Simulation summary

RPBE//rev-vdW-DF2 predicts that the reaction Cu(hfac)2* → Cu(hfac)* + hfac* on Al-terminated θ-CuAl2(001) precovered with 21.9 Cu per nm² (1.83 nm² cell, hfac: hexafluoroacetylacetonate) (remark: the surface itself rearranges; the layer rearranges into a lower form than its reference; it may split as it lands; counts from the reactant's rearranged layer; the layer is metastable; only an estimate, as no saddle converged) has an activation energy (Ea) relative to the adsorbed reactant state of 0.96 eV. harmonic transition-state theory on optB88-vdW//rev-vdW-DF2 gives the reaction SiCl3OC(CH3)(CHC(CH3)(O))* → SiCl2OC(CH3)(CHC(CH3)(O))* + Cl* at the Ni/Si-terminated NiSi(010) surface, with lattice constants b < a < c (remark: the same calculation in rev-vdW-DF2 missed its lab check on barriers) a log10 of the reverse reaction rate per site in s⁻¹ at unit coverages and 300 °C of -2.9 and a log10 of the reactive sticking coefficient at 300 °C of 0.0. r2SCAN-D4/SMD//B3LYP-D4 gives the solution-phase reaction S(O)2(OH)(OOH) + GeH(GeH3)3 → H2SO4 + GeH(GeH3)2(OGeH3) (solvent: water) (in pure water, 1 M undissociated molecules, continuum solvation only) (remark: checked against only a few measurements) a ΔG_rxn at 25 °C of -343.5 kJ/mol. hybrid DFT (HSE06) predicts that interstitial hydrogen near the Si2N2O/Si(001) heterointerface (d = 2.7 Å into Si from interface 1, N-bonded (1) for q = +1, Si-bonded (1) for q = -1) (remark: one site in one model; this method missed its lab check) has an isotropic part of the 29Si hyperfine tensor at the atom with the largest spin, charge state 0 of -115.4 MHz. DFT (r2SCAN) predicts that a H–Al defect pair (H_i–Al_Y) in C-type Y2O3 (Y site (6 × O, 2.25–2.33 Å), q = +1) has a net Bader charge of one oxygen atom located 4.3 Å from the centre of the defect of -1.47 e. DD-PBE0 on HSE06 geometries gives a N–Al defect pair (N_O–Al_La) in A-type La2O3 (charge +2, spin 1/2, on the O site with 4 La at a mean 2.39 Å, about C1 symmetry, nucleus: La with 6 O at 2.31 to 2.70 Å and 1 N at 2.65 Å, 2.65 Å from the atom with the most spin) (remark: the isotropic part lacks core polarization) an A_iso(¹³⁹La) of -5.77 MHz and an axial component T of the ¹³⁹La A-tensor (A∥ = a_iso + 2T) of 3.63 MHz. G0W0@ωB97X-D3(BJ)//ωB97X-D3(BJ) gives gaseous CoBr (name: cobalt monobromide) (remark: not checked against measurements) an electron binding energy of occupied level 1, numbered downward from the highest with degenerate levels taken together of 8.2 eV, an electron binding energy of occupied level 2, numbered downward from the highest with degenerate levels taken together of 8.8 eV, an electron binding energy of occupied level 3, numbered downward from the highest with degenerate levels taken together of 9.5 eV, an electron binding energy of occupied level 4, numbered downward from the highest with degenerate levels taken together of 9.5 eV, an electron binding energy of occupied level 5, numbered downward from the highest with degenerate levels taken together of 10.1 eV and an electron binding energy of occupied level 6, numbered downward from the highest with degenerate levels taken together of 10.6 eV. rev-vdW-DF2 predicts that CH3CH(CH3)N adsorbed on the (10-11) facet of Ni2Al3 with Al as the terminating layer (remark: this method missed its lab check) has a formation energy E_f with respect to gaseous CH4, NH3 and H2 of 0.61 eV. rev-vdW-DF2 gives MoF5(a) → MoF4(a) + F(a) on Si-terminated Mo3Si(110) predosed to a coverage of 7.4 Cl atoms/nm² (A = 1.35 nm²) (remark: the saddle has no imaginary mode on a rigid slab; the layer rearranges into a higher form than its reference, and a lower one may exist) a Mo-F separation at the saddle point for the dissociating bond of 3.08 angstrom, a transition-state net Bader charge of the adsorbate of -2.35 e and a ZPE(TS) − ZPE(reactant state) of -0.03 eV. r2SCAN on r2SCAN+rVV10 geometries predicts that an Al atom (bonded to 2 C and Cl, and to O of the surface) of intact adsorbed AlMe2Cl on β-Si3N4 (0001) facet functionalized with OH at 6.0/nm² and NH at 6.0/nm² (areal coverage of 0.67 per square nanometer) (remark: the surface is metastable, as it has a lower form; a bond of the surface opens) has a ground-state q_Bader(Al) of 2.34 e, an Al Bader charge (core-hole state, incl. hole charge) of 2.50 e and a change in adsorbate Bader electron population from the ground state to the core-hole state (overestimates electron transfer) of 0.15. r2SCAN with HSE06 band edges gives Rh on Mg's site in rutile MgF2 in P42/mnm (remark: such peaks were too low in GaN) a peak photon energy emitted if electron capture by the +1 charge state is radiative of 2.80 eV. HSE06 on r2SCAN geometries predicts that GaAs (F-43m) with a substitutional zirconium concentration of 1.4×10²¹ cm⁻³ (6.25% of the gallium sublattice) (periodically repeated neutral dopants, lattice constants fixed at the undoped r2SCAN values, no SOC) (remark: not checked against measurements) has a Zr character at the bottom of the conduction band of 0.3 % and a conduction band edge spin splitting (minority minus majority) of 0.017 eV. hybrid DFT (HSE06) gives a Ta–C defect pair (Ta_Hf–C_O) in hafnium zirconium oxide HfZrO4 in Pc, #7 (polar orthorhombic phase, Hf and Zr in alternate (001) planes, charge 0, spin 1/2, on the O site with 2 Hf and 1 Zr at a mean 2.11 Å, about C1 symmetry, nucleus: O with 1 Hf at 2.13 Å, 2 Zr at 2.15 to 2.28 Å and 1 Ta at 2.21 Å, 2.73 Å from the atom with the most spin) (remark: this charge is never the stable one) a ¹⁷O A_iso of -22.7 MHz, a uniaxial hyperfine constant b of the oxygen-17 nucleus (A∥ = a + 2b) of -6.31 MHz, an electric quadrupole interaction constant eQV_zz/h of O-17 of -2.22 MHz, a quadrupolar asymmetry parameter ηQ of 0.23, a Voronoi spin population of the atom of 0.044 electrons and a spin-up minus spin-down s occupation in the atom's PAW sphere of 0.003 electrons. DFT (PBEsol) gives diffusion of the interstitial N along the (114)[1-10] symmetric tilt grain boundary in C11b WSi2 (remark: not checked against measurements) a defect segregation energy with respect to bulk WSi2 (negative = bound) of -2.24 eV. optB86b-vdW on r2SCAN geometries predicts that a Mg-on-Ta substitution (Mg_Ta) in tantalum nitride TaN in P-6m2, #187 (rich limits from the elemental reference phases or the onset of spontaneous vacancy formation, neglecting secondary compound phases) (remark: not checked against measurements) has a dissolution energy of Mg from bulk Mg (Ta-rich) of 2.37 eV and a dissolution energy of Mg from bulk Mg (N-rich) of -0.30 eV. rev-vdW-DF2 predicts that Si3H8* → SiH3SiH2SiH2* + H* on Co/Si-terminated CoSi(100) with 0.6 iPr-dad per nm² (1.56 nm² cell, iPr-dad: 1,4-diisopropyl-1,4-diazabutadiene) has a Si-H separation at the saddle point for the dissociating bond of 2.65 angstrom, an absolute value of the transition-state imaginary frequency, frozen slab of 354 1/cm, a transition-state net Bader charge of the adsorbate of -0.13 e and a ZPE(TS) − ZPE(reactant state) of -0.08 eV.